Computed values

When a neutral Se monovacancy (next to 3 Mn and 1 Zn) in MnZnSe$_2$ in R3m (28-atom cell) is calculated with PW91+U (remark: not the ground state), the net spin magnetization integrated over the cell is 35 μB and the largest on-site spin moment is 4.566 μB.
When Bi substituting for Te (site 6 of 6) in Mo2SeTe3 in P3m1 (1 in 18) is calculated with PBE (remark: doubtful), the net spin magnetization integrated over the cell is 0.228 μB and the largest on-site spin moment is 0.053 μB.
We ran LDA on a neutral Al monovacancy (site 6 of 7) in ordered Ga$_{0.125}$Al$_{0.875}$N in Cm (32-atom cell) (remark: doubtful: the moment doesn't fit the electron count, so bands are partly filled on this k-mesh) and found that its net spin magnetization integrated over the cell is 1.157 μB and its largest on-site spin moment is 0.348 μB.
We ran PBEsol+D3 on a neutral Bi monovacancy (site 3 of 6) in Bi$_3$Te$_2$Se in P3m1 (36-atom cell) (remark: doubtful) and found that its net spin magnetization integrated over the cell is 0.484 μB and its largest on-site spin moment is 0.077 μB.
When Bi substituting for Pb in PbF2 in Immm (under +1.6% of biaxial strain in the (110) plane, 1 in 8) is calculated with PBEsol (remark: doubtful), the net spin magnetization integrated over the cell is 0.324 μB and the largest on-site spin moment is 0.041 μB.
When N substituting for O in RbCOF3 in P21/c (1 in 4) is calculated with r2SCAN, the net spin magnetization integrated over the cell is 1 μB.
We ran PBEsol on a Mn-for-Mo substitution in MoAlB in C2/c (1 in 10) (remark: doubtful) and found that its net spin magnetization integrated over the cell is 0.130 μB.
When a Bi-for-Sn substitution (next to 6 S) in ordered SnS$_{1.75}$Te$_{0.25}$ in R3m (1 in 8) is calculated with revPBE+D3(BJ) (remark: doubtful: the moment doesn't fit the electron count, so bands are partly filled on this k-mesh), the net spin magnetization integrated over the cell is 0.532 μB and the largest on-site spin moment is 0.159 μB.
When an Au-for-Ni substitution in NiO in R-3m (1 in 14) is calculated with PBE+U, the net spin magnetization integrated over the cell is 1 μB and the largest on-site spin moment is 1.645 μB.
When a neutral Al monovacancy (site 1 of 2) in Al$_4$In$_7$GaN$_{12}$ in P3m1 (24-atom cell) is calculated with PBEsol, the net spin magnetization integrated over the cell is 2.991 μB and the largest on-site spin moment is 0.511 μB.
We ran mBJ on O substituting for N (site 4 of 8) in SnSi5N8 in Pm (4.17% O) and found that its net spin magnetization integrated over the cell is 1 μB and its largest on-site spin moment is 0.326 μB.
When a P-for-Se substitution (next to 4 Cd) in MgCd$_2$Se$_3$ in P3m1 (1 in 12) is calculated with WC (remark: doubtful: the moment doesn't fit the electron count, so bands are partly filled on this k-mesh), the net spin magnetization integrated over the cell is 0.550 μB and the largest on-site spin moment is 0.095 μB.
When a neutral Al monovacancy (site 4 of 7) in Al$_7$P$_6$As in Cm (42-atom cell) is calculated with PBEsol (remark: doubtful), the net spin magnetization integrated over the cell is 0.267 μB and the largest on-site spin moment is 0.086 μB.
We ran PBEsol on Se substituting for N in willemite-II Si3N4 in I-43d (1 in 16) (remark: doubtful) and found that its net spin magnetization integrated over the cell is 0.480 μB and its largest on-site spin moment is 0.019 μB.
We ran rSCAN on a Cl-for-S substitution (site 1 of 3) in WMoS$_3$Te in P3m1 (16.7% Cl) (remark: doubtful) and found that its net spin magnetization integrated over the cell is 0.101 μB and its largest on-site spin moment is 0.079 μB.
When neutral antisite Co on the Sb sublattice in half-Heusler ZrCoSb (24-atom cell) is calculated with PBEsol (remark: doubtful: the moment doesn't fit the electron count, so bands are partly filled on this k-mesh), the net spin magnetization integrated over the cell is 1.349 μB and the largest on-site spin moment is 1.531 μB.
We ran PBEsol on N substituting for O in GaAlO3 in R-3 (16.7% N) and found that its net spin magnetization integrated over the cell is 1 μB and its largest on-site spin moment is 0.514 μB.
We ran r2SCAN on a neutral Si monovacancy (site 4 of 7) in ordered Sn$_{0.125}$Si$_{0.875}$C in Pm (32-atom cell) (remark: doubtful: the moment doesn't fit the electron count, so bands are partly filled on this k-mesh) and found that its net spin magnetization integrated over the cell is 1.01 μB and its largest on-site spin moment is 0.386 μB.
When neutral antisite Ge on the Cd sublattice in CdGa$_2$GeN$_4$ in I-4 (32-atom cell) is calculated with PBEsol (remark: doubtful), the net spin magnetization integrated over the cell is 0.220 μB and the largest on-site spin moment is 0.043 μB.
We ran LDA on an In-for-Ge substitution in half-Heusler TiPtGe (1 in 8) (remark: doubtful) and found that its net spin magnetization integrated over the cell is 0.001 μB and its largest on-site spin moment is 0.000 μB.
When a neutral Si monovacancy in YScSi$_2$O$_7$ in C2 (33-atom cell) is calculated with PBEsol (remark: doubtful: the run may have ended in a false, metastable or unconverged electronic or spin state), the net spin magnetization integrated over the cell is 4 μB and the largest on-site spin moment is 1.130 μB.
We ran PBE on a neutral Ti monovacancy (site 1 of 2) in KLaTi$_2$O$_6$ in Cm (30-atom cell) and found that its net spin magnetization integrated over the cell is 4 μB and its largest on-site spin moment is 0.610 μB.
We ran PBEsol on a neutral Sn monovacancy (6-fold site) in spinel Sn$_3$N$_4$ (28-atom cell) (remark: doubtful) and found that its net spin magnetization integrated over the cell is 4.002 μB.
We ran r2SCAN+rVV10 on N substituting for O (next to 1 Cd and 3 Sn) in CdSn2O3 in C2/m (1 in 18) and found that its net spin magnetization integrated over the cell is 1 μB and its largest on-site spin moment is 0.118 μB.